DFT results

Compound, Space group, Theory, Permittivity at 633 nm (ε1), Permittivity at 633 nm (ε2)
LaNi2Zn, Pmmn, DFT-r2SCAN, -2.4, 20
Sr3Ni6As2P4, Immm, DFT-r2SCAN, -2.4, 5.8
CrIrGa2, Fm-3m, DFT-r2SCAN, 4.1, 16
Nb5MoMn4, P4/mmm, DFT-r2SCAN, 4.3, 44
Sr3Ru4Ga4, I-43m, DFT-r2SCAN, -7.4, 12
La3Mg2Sn4, C2/m, DFT-r2SCAN, 7.8, 19
CaAuZn2Sn, I4mm, DFT-r2SCAN, 1.5, 22
Ba4Sb3, I-43d, r2SCAN+rVV10, 13, 4.8
C15 ytterbium dialuminide, -, DFT-r2SCAN, -1.3, 20
AcMg6In2, P4/mmm, DFT-r2SCAN, -19, 25
Mg6NiAg5, Immm, DFT-r2SCAN, -12, 18
La4PtZn3, P4/mmm, DFT-r2SCAN, -4.6, 21
Hf2TiN3, I4/mmm, DFT-r2SCAN, -16, 9.0
TiZn13, C2/m, DFT-r2SCAN, -8.8, 29
Sr3Pd4Zn4, Immm, DFT-r2SCAN, -7.8, 14
ZrRh2Pd, P4/mmm, DFT-r2SCAN, 10, 17
Ta2MoS6, C2/m, r2SCAN+rVV10, 13, 7.4
Sr3Ag4Zn2, C2/m, DFT-r2SCAN, -9.6, 10
HfZrAg4, P4/mmm, DFT-r2SCAN, 1.2, 24
La4RuZn, F-43m, DFT-r2SCAN, -8.3, 23
Rh5CuAl4, P4/mmm, DFT-r2SCAN, -2.2, 18
V5MoRu4, P4/mmm, DFT-r2SCAN, 5.5, 36
Sc3NiPd, P21/m, DFT-r2SCAN, -1.8, 16
NdMg5Ni, Cmcm, DFT-r2SCAN, -12, 22
CaMgAuGa, Amm2, DFT-r2SCAN, -1.1, 17
RuRh2PtGa4, R-3m, DFT-r2SCAN, 1.8, 23
CaPt2Si3, C2/m, DFT-r2SCAN, 0.65, 22
BaRhBiSb, Cmcm, r2SCAN+rVV10, -1.1, 14
ScZrSb, I4/mmm, DFT-r2SCAN, 0.09, 15
V2Ir3Pt, Cmmm, DFT-r2SCAN, 1.4, 45
Hf2RhGa2, P4/mbm, DFT-r2SCAN, 7.6, 17
ScAg2Zn6, Immm, DFT-r2SCAN, -10, 22